DFT results

Task: estimate the optB88-vdW result for Al₃Co₂ (space group P3̄m1).
Answer: lowest Γ-point phonon frequency excluding acoustic modes (imaginary reported as negative) 192.9 cm^-1

Q: What does PBEsol give for RbTaF₆ (rubidium hexafluorotantalate) (space group Fm3̄m) (uniaxially strained by +3% along [111], zero transverse strain)?
A: The lowest Γ-point phonon frequency excluding acoustic modes (imaginary reported as negative) is 30.16 cm^-1, the direction-averaged optical dielectric constant is 1.687, the directionally averaged long-wavelength refractive index is 1.299 and the optical anisotropy Δn (ne − no) is 0.002.

Task: estimate the PET-MAD-S 1.6 (machine-learned potential) result for AuGaSe2 (space group I-42d).
Answer: lowest Γ-point phonon frequency excluding acoustic modes (imaginary reported as negative) -30.42 cm^-1

Task: estimate the vdW-DF result for LiCuGa₂Se₄ (space group I4̄).
Answer: lowest Γ-point phonon frequency excluding acoustic modes (imaginary reported as negative) 52.31 cm^-1